Calculations on a sheet of Nb3TeI7 (P3m1) (3 layers) with HSE12s (remark: doubtful) yield an electron affinity (EA) of 3.9 eV.
Calculations on a sheet of ZrGeSSe3 (Cmc21) (1 layer) with rev-vdW-DF2 yield an electron affinity (EA) of 4.2 eV.